Computed values

CCSD(T)//ωB97X-D3(BJ) run on gas-phase dissociative electron attachment e⁻ + InMe(NMe2) → In(NMe2)⁻ + CH3 (remark: not checked against measurements) finished: 0 K thermochemical limit for the reaction = 0.61 eV
r2SCAN-D4//ωB97X-D3(BJ) run on the gas-phase dissociative electron attachment e⁻ + WCp(NO) → W(NO)⁻ + Cp (remark: not checked against measurements; a ground state's spin is unsure) finished: 0 K thermochemical limit for the reaction = 2.62 eV
B2GP-PLYP-D3(BJ)//ωB97X-D3(BJ) run on the gas-phase dissociative ionization e⁻ + α-terpinene → C9H13⁺ (SMILES C[CH]C1=CC=C(C)CC1) + CH3 + 2 e⁻, parent molecule: 1-isopropyl-4-methyl-1,3-cyclohexadiene (remark: this method's mean absolute error is over its lab check's limit) finished: 0 K thermochemical limit for the reaction = 8.93 eV
B2GP-PLYP-D3(BJ)//ωB97X-D3(BJ) run on the gas-phase dissociative electron attachment e⁻ + CHI2 → CHI + I⁻ (remark: not checked against measurements; a ground state's spin is unsure) finished: 0 K thermochemical limit for the reaction = -0.36 eV
ωB97M-V//ωB97X-D3(BJ) run on gas-phase dissociative electron attachment e⁻ + GaMe2(NEtMe) → GaMe(NEtMe) + CH3⁻ (remark: not checked against measurements) finished: 0 K thermochemical limit for the reaction = 3.25 eV
CCSD(T)//ωB97X-D3(BJ) run on gas-phase dissociative electron attachment e⁻ + CH2OMe → CH3OCH⁻ + H, parent molecule: methoxymethyl radical (remark: not checked against measurements) finished: 0 K thermochemical limit for the reaction = 3.70 eV
B2GP-PLYP-D3(BJ)//ωB97X-D3(BJ) run on dissociative electron capture by gaseous CH3Cl to give CH2Cl + H⁻ (remark: not checked against measurements) finished: 0 K thermochemical limit for the reaction = 3.61 eV
PBE0-D3(BJ)//ωB97X-D3(BJ) run on gas-phase EI fragmentation SiF2I + e⁻ → [SiFI]⁺ + F + 2e⁻ (remark: not checked against measurements) finished: 0 K thermochemical limit for the reaction = 13.98 eV
ωB97M-V//ωB97X-D3(BJ) run on gas-phase dissociative electron attachment e⁻ + SeMe(SH) → SeMe⁻ + SH (remark: not checked against measurements) finished: 0 K thermochemical limit for the reaction = 0.71 eV
PBE0-D3(BJ)//ωB97X-D3(BJ) run on electron-impact ion-pair formation from gas-phase Pd(OH)2 yielding Pd(OH)⁺ and OH⁻ (remark: not checked against measurements) finished: 0 K thermochemical limit for the reaction = 9.79 eV
r2SCAN-D4//ωB97X-D3(BJ) run on gas-phase DEA channel SeH(CF3) + e⁻ → SeH⁻ + CF3 (remark: not checked against measurements) finished: 0 K thermochemical limit for the reaction = 0.47 eV
PBE0-D3(BJ)//ωB97X-D3(BJ) run on the gas-phase dissociative electron attachment e⁻ + CH2FCH2 → CH2FCH⁻ (as loosely held pieces) + H, parent molecule: 2-fluoroethyl radical (remark: not checked against measurements) finished: 0 K thermochemical limit for the reaction = 2.63 eV
ωB97M-V//ωB97X-D3(BJ) run on gas-phase dissociative electron attachment e⁻ + AsCl2(OtBu) → AsCl2⁻ + OtBu (remark: not checked against measurements; a ground state's spin is unsure) finished: 0 K thermochemical limit for the reaction = 1.35 eV
PBE0-D3(BJ)//ωB97X-D3(BJ) run on gas-phase dissociative ionization e⁻ + SnF4(SMe2) → SnF4⁺ + Me2S + 2 e⁻ (remark: not checked against measurements) finished: 0 K thermochemical limit for the reaction = 14.86 eV
CCSD(T)//ωB97X-D3(BJ) run on electron-impact fragmentation of SbH2Br gas into the cation SbHBr⁺ and the atomic anion H⁻ (remark: not checked against measurements) finished: 0 K thermochemical limit for the reaction = 10.24 eV
B2GP-PLYP-D3(BJ)//ωB97X-D3(BJ) run on electron-impact ion-pair formation from gas-phase Co(SiCl3)(CO) yielding Co(CO)⁺ and SiCl3⁻ (remark: not checked against measurements) finished: 0 K thermochemical limit for the reaction = 7.03 eV
B2GP-PLYP-D3(BJ)//ωB97X-D3(BJ) run on the gas-phase dissociative ionization e⁻ + MgF(OH) → Mg(OH) + F⁺ + 2 e⁻ (remark: not checked against measurements) finished: 0 K thermochemical limit for the reaction = 23.35 eV
ωB97M-V//ωB97X-D3(BJ) run on ionizing electron collision that splits a free GeBr molecule to give Br + Ge⁺ + 2e (remark: not checked against measurements) finished: 0 K thermochemical limit for the reaction = 11.08 eV
B2GP-PLYP-D3(BJ)//ωB97X-D3(BJ) run on gas-phase dissociative ionization e⁻ + Rh(acac)(CO) → Rh(acac)⁺ + CO + 2 e⁻, acac: acetylacetonato (remark: not checked against measurements) finished: 0 K thermochemical limit for the reaction = 9.40 eV
B2GP-PLYP-D3(BJ)//ωB97X-D3(BJ) run on gas-phase dissociative ionization e⁻ + Mo(iPr)F5 → MoF5⁺ + iPr + 2 e⁻ (remark: not checked against measurements) finished: 0 K thermochemical limit for the reaction = 11.11 eV
CCSD(T)//ωB97X-D3(BJ) run on gas-phase EI fragmentation SeOCl + e⁻ → [SeCl]⁺ + O + 2e⁻ (remark: not checked against measurements) finished: 0 K thermochemical limit for the reaction = 13.25 eV
ωB97M-V//ωB97X-D3(BJ) run on electron-impact ion-pair formation from gas-phase W(CO)2(NO) yielding W(CO)2⁺ and NO⁻ (remark: not checked against measurements; unsure, as CCSD(T) disagrees; a ground state's spin is unsure) finished: 0 K thermochemical limit for the reaction = 9.94 eV
PBE0-D3(BJ)//ωB97X-D3(BJ) run on gas-phase dissociative electron attachment e⁻ + MoO2Cl(NEt2) → MoOCl(NEt2) + O⁻ (remark: not checked against measurements; a ground state's spin is unsure) finished: 0 K thermochemical limit for the reaction = 4.97 eV
ωB97M-V//ωB97X-D3(BJ) run on gas-phase dissociative ionization e⁻ + SiCl2(NMe2)2 → SiCl(NMe2)2 + Cl⁺ + 2 e⁻ (remark: not checked against measurements) finished: 0 K thermochemical limit for the reaction = 18.01 eV